the Σ15 (5-12)[11-2] symmetric tilt grain boundary in diamond-cubic C; HSE06 (remark: not checked against measurements; a lower structure may exist); work of separation: 6.40 J/m²
SiMe2(NMe2)2 adsorbed on bare monoclinic HfO2(-111), coverage 0.76 per nm², intact; r²SCAN+rVV10 (remark: at best metastable, as a reacted form is lower in r2SCAN+rVV10); shortest bond from adsorbate N to surface Hf: 2.56 Å; largest change in Si-N bond length on adsorption: 0.094 Å; largest change in C-N bond length on adsorption: 0.043 Å; largest change in Si-C bond length on adsorption: -0.019 Å
amorphous 3:1:2 indium-gallium-zinc oxide, Zn atom (bonded to 3 O at 1.86 to 1.96 Å), defect-free, quenched sample 7; LAK on r²SCAN geometries (remark: such values missed their lab check; a learned potential made the glass); quadrupole coupling C_Q of ⁶⁷Zn: 48.9 MHz
monoclinic HfZrO4 (HZO) (space group Pc, No. 7), vacant oxygen site next to aluminum on the hafnium site, polar orthorhombic phase, Hf and Zr in alternate (001) planes, charge +1, on the O site with 2 Hf at 2.04 to 2.13 Å and 1 Zr at 2.17 Å, atom: Zr with 6 O at 2.01 to 2.18 Å, 2.4 Å from the defect; PBEsol ΔSCF on r²SCAN geometries (remark: such values missed their lab check, which had only other elements); core-level Zr 3d binding-energy shift (relative to the perfect crystal): 0.19 eV
zinc-blende GeSi, palladium on the germanium site; HSE06 (remark: a further charge may be stable); highest stable charge: 0.00 e
single F-for-O substitution in an amorphous oxide with cation composition In:Ga:Zn = 2:1:3, at an O site originally bonded to Zn at 1.98 Å, Zn at 2.02 Å, In at 2.07 Å, In at 2.23 Å, Fermi level at the conduction band minimum, against ½F2 and ½O2; HSE06 (relaxed in HSE06) (remark: a learned potential made the glass; not checked against measurements; one site in one model); formation energy (charge +1): -0.73 eV
a free-standing (110) film of 16 cation layers cut from zinc blende (F-43m) GaN, indexed on a 4.5 × 4.5 × 4.5 Å cell, bare; r²SCAN+rVV10 (remark: the same calculation in HSE06 missed its lab check; the k-mesh can miss a band edge); ionisation energy (from the bulk band edge, mean of both faces): 6.14 eV
W in place of one Si atom 2.3 Å below the Mo/Si-terminated tetragonal MoSi2(110) surface; RPBE on rescaled rev-vdW-DF2 geometries (remark: the same calculation in rev-vdW-DF2 missed its lab check on pure metals); substitution energy (W taken from solid W, Si returned to solid Si): 2.39 eV; segregation energy (from the like site 4.5 Å deep, negative if this site is favored): -0.79 eV
rhombohedral InGaZnO4 (R3m) with Sb substituting for 11.1% of the Zn (1.4×10²¹ dopants per cm³), crystal with Ga and Zn in separate layers, periodic array of neutral dopants, at the undoped r2SCAN lattice, no spin-orbit coupling; LAK on r²SCAN geometries (remark: not checked against measurements); Fermi level above the conduction band edge (undoped host with as many electrons in rigid bands): 1.309 eV; density of states at the Fermi level (undoped host with as many electrons in rigid bands): 2.1e+21 per eV per cm³
isolated neutral Be–Xe atom pair, lowest electronic state found, relative to the separate atoms; scalar-relativistic MP2 (remark: not checked against measurements); interaction energy (0.125 Å apart): 9845.5 eV; interaction energy (0.15 Å apart): 7196.6 eV; interaction energy (0.2 Å apart): 4243.2 eV; interaction energy (0.25 Å apart): 2671.3 eV; interaction energy (0.3 Å apart): 1769.4 eV; interaction energy (0.35 Å apart): 1232.4 eV
Nb(110) with 0.8 Cl/nm² on the terrace, etch step *NbOCl2 + *Cl → NbOCl3(g) (the Nb is an adatom, and takes Cl from the terrace), 1.23 nm² cell; r²SCAN+rVV10; zero-point correction to the activation barrier: -0.01 eV; zero-point correction to the reaction energy (to the separated products): -0.02 eV
reaction BC* → B* + C* on Ni/Si-terminated NiSi(111); rev-vdW-DF2 (remark: this method missed its lab check); activation barrier from the adsorbed reactant: 1.29 eV
gas-phase dissociation Ru(allyl)Cl(CO)⁻ → RuCl(CO)⁻ + allyl; ωB97M-V//ωB97X-D3(BJ) (remark: not checked against measurements); dissociation energy at 0 K: 2.45 eV
rhombohedral LuAu3Al7 (space group R-3c, No. 167), r2SCAN structure; r2SCAN; mean Fermi velocity: 7.23 ×10⁵ m/s
clean W(110) surface, reaction Hf(OtBu)4 → C16H35HfO4* + H* (by C-H scission; Hf(OtBu)4 = tetrakis(tert-butoxo)hafnium) at a full inhibitor layer of acetic acid (bound by AcOH → C2H3O2* + ½ H2; 7.4 per nm²), less one molecule per cell,, 1.48 nm² cell; r²SCAN+rVV10; reacting C-H distance at the transition state: 1.85 Å; reacting H-W distance at the transition state: 1.82 Å; reacting C-W distance at the transition state: 2.55 Å
isolated neutral Rh–Ir atom pair, lowest electronic state found, classical scattering by the repulsive part of the potential, Ir striking Rh at rest, by laboratory energy; scalar-relativistic r²SCAN (remark: not checked against measurements); nuclear stopping cross section (at 287 eV): 638 eV Å²; nuclear stopping cross section (at 860 eV): 1300 eV Å²; nuclear stopping cross section (at 2868 eV): 2620 eV Å²; nuclear stopping cross section (at 8604 eV): 4460 eV Å²